First-principles data

compound & symmetry & system & functional & remark & result \\
\hline
hexagonal tungsten mononitride & No. 187 & - & WC & - & density of states within about 0.2 eV of the Fermi level 0.504 states/eV per atom; mean Fermi velocity 7.227 10⁵ m/s \\
monoclinic PbSi$_{2}$Ge$_{2}$ & No. 8 & - & SOGGA & - & density of states within about 0.2 eV of the Fermi level 0.113 states/eV per atom \\
orthorhombic LaYCu$_{2}$Al$_{6}$ & No. 38 & with the lattice vectors of LaYCu$_{2}$In$_{6}$ & PBEsol & - & density of states within about 0.2 eV of the Fermi level 0.295 states/eV per atom \\
hexagonal V$_{4}$C$_{2}$SSe & No. 187 & with the lattice vectors of Ti$_{4}$C$_{2}$SSe & HSE03+SOC & - & density of states within about 0.2 eV of the Fermi level 0.386 states/eV per atom \\
orthorhombic Co$_{2}$C (dicobalt carbide) & No. 58 & - & r2SCAN & - & density of states within about 0.2 eV of the Fermi level 0.879 states/eV per atom \\
trigonal ScAu$_{2}$AgGa$_{2}$ & No. 164 & - & PBEsol & - & density of states within about 0.2 eV of the Fermi level 0.474 states/eV per atom; shear modulus (Hill average) 34.38 GPa; Young's modulus (Hill average) 93.77 GPa; elastic constant C11 200.5 GPa; elastic constant C12 116.5 GPa; elastic constant C13 78.45 GPa \\
ZrTiSn & P4/nmm & - & r2SCAN & - & density of states within about 0.2 eV of the Fermi level 0.904 states/eV per atom; Drude plasma energy (mean over directions) 3.468 eV; Drude plasma energy (in the basal plane) 4.060 eV; Drude plasma energy (along c) 1.764 eV; resistivity times mean free path, ρλ (mean over directions) 14.21 10⁻¹⁶ Ω m²; resistivity times mean free path, ρλ (in the basal plane) 10.43 10⁻¹⁶ Ω m² \\
B19 VPt & Pmma & +3% uniaxial strain along [001] & r2SCAN & - & density of states within about 0.2 eV of the Fermi level 1.011 states/eV per atom; mean Fermi velocity 3.194 10⁵ m/s; energy relative to the unstrained cell 12.02 meV/atom; uniaxial stress, positive in tension 8.879 GPa \\
hexagonal Ti$_{2}$S & No. 194 & with the lattice vectors of Hf$_{2}$S & LDA & - & density of states within about 0.2 eV of the Fermi level 0.948 states/eV per atom \\
tetragonal Hf$_{2}$TaAu & No. 123 & - & optPBE-vdW & - & density of states within about 0.2 eV of the Fermi level 0.906 states/eV per atom; mean Fermi velocity 4.018 10⁵ m/s \\
gray arsenic & No. 166 & uniaxial [11$\bar{2}$0] strain of -2% & LDA (VWN) & - & density of states within about 0.2 eV of the Fermi level 0.123 states/eV per atom \\
orthorhombic In$_{2}$Se (indium(I) selenide) & No. 63 & with the lattice vectors of In$_{2}$Te & r2SCAN & - & density of states within about 0.2 eV of the Fermi level 0.289 states/eV per atom \\
rhombohedral Sc$_{2}$ZnAl$_{3}$ & No. 166 & - & HSE06 & - & density of states within about 0.2 eV of the Fermi level 0.538 states/eV per atom \\
rhombohedral TiZrGeSe$_{6}$ & No. 146 & - & r²SCAN+SOC & - & density of states within about 0.2 eV of the Fermi level 0.254 states/eV per atom \\
rhombohedral Ag$_{4}$CaP$_{2}$ & No. 166 & - & TM & - & density of states within about 0.2 eV of the Fermi level 0.105 states/eV per atom \\
NbRuIrCo & Pmmm & +1.6% biaxial strain in the (001) plane & r²SCAN+rVV10 & - & density of states within about 0.2 eV of the Fermi level 0.766 states/eV per atom; mean Fermi velocity 4.297 10⁵ m/s; energy relative to the unstrained cell 10.11 meV/atom; mean in-plane stress, positive in tension 7.128 GPa \\
cubic TiTaMoRh & No. 216 & - & rSCAN & doubtful & density of states within about 0.2 eV of the Fermi level 0.447 states/eV per atom \\
tetragonal MnFe$_{7}$N$_{2}$ & No. 139 & - & PBEsol+SOC & not the ground state & density of states within about 0.2 eV of the Fermi level 1.087 states/eV per atom; largest spin moment on one atom 2.962 μB; largest orbital moment on one atom, in size 0.095 μB \\
rhombohedral La$_{2}$CoNiS$_{6}$ & No. 148 & - & r2SCAN & - & density of states within about 0.2 eV of the Fermi level 0.497 states/eV per atom \\
TaMoNiAl & F-43m & - & PBEsol+SOC & - & density of states within about 0.2 eV of the Fermi level 0.510 states/eV per atom \\
trigonal Ti$_{3}$CN$_{2}$ & No. 164 & - & LDA & - & density of states within about 0.2 eV of the Fermi level 0.366 states/eV per atom \\
LaPdMnGe2 & I-4m2 & at 20 GPa & LDA & - & density of states within about 0.2 eV of the Fermi level 0.748 states/eV per atom; largest spin moment on one atom 0.001 μB \\
LaYCu2Ga2 & P-3m1 & - & r²SCAN+D3(BJ)+SOC & - & density of states within about 0.2 eV of the Fermi level 0.658 states/eV per atom \\
rhombohedral La$_{3}$C & No. 166 & with the lattice vectors of Y$_{3}$C & HSE06 & - & density of states within about 0.2 eV of the Fermi level 0.838 states/eV per atom; mean Fermi velocity 3.421 10⁵ m/s \\
tetragonal V$_{3}$ZnCu & No. 107 & - & MS-B86bl & - & density of states within about 0.2 eV of the Fermi level 0.681 states/eV per atom \\
monoclinic NbCdBr$_{4}$ & No. 12 & - & vdW-DF3-opt1 & - & density of states within about 0.2 eV of the Fermi level 0.484 states/eV per atom \\
trigonal TiAlC$_{2}$ & No. 156 & with the lattice vectors of WAlC$_{2}$ & LAK & - & density of states within about 0.2 eV of the Fermi level 0.567 states/eV per atom; mean Fermi velocity 1.240 10⁵ m/s; spin polarisation near the Fermi level -99.77 %; largest spin moment on one atom 0.325 μB \\
tetragonal Mn$_{3}$FeAl$_{4}$ & No. 123 & - & vdW-DF-C09 & - & density of states within about 0.2 eV of the Fermi level 0.740 states/eV per atom; spin polarisation near the Fermi level -52.37 %; largest spin moment on one atom 2.053 μB \\
Pt6AuSb & Fm-3m & - & r²SCAN+D3(BJ) & - & density of states within about 0.2 eV of the Fermi level 0.798 states/eV per atom \\
tetragonal Ni$_{2}$AgZn & No. 123 & - & HSE03 & - & density of states within about 0.2 eV of the Fermi level 0.219 states/eV per atom; mean Fermi velocity 7.382 10⁵ m/s; shear modulus (Hill average) 51.61 GPa; Young's modulus (Hill average) 137.6 GPa; elastic constant C11 174.1 GPa; elastic constant C12 111.9 GPa \\
ZnLaScCd & I-4m2 & on the lattice of MgLaScCd & HSE06 & - & density of states within about 0.2 eV of the Fermi level 0.844 states/eV per atom; mean Fermi velocity 3.801 10⁵ m/s \\
trigonal SrMgCu$_{2}$Ge$_{2}$ & No. 164 & with the lattice vectors of SrMgZn$_{2}$Ge$_{2}$ & PBEsol & - & density of states within about 0.2 eV of the Fermi level 0.451 states/eV per atom; Drude plasma energy (mean over directions) 4.551 eV; Drude plasma energy (in the basal plane) 4.787 eV; Drude plasma energy (along c) 4.037 eV; resistivity times mean free path, ρλ (mean over directions) 15.33 10⁻¹⁶ Ω m²; resistivity times mean free path, ρλ (in the basal plane) 14.12 10⁻¹⁶ Ω m² \\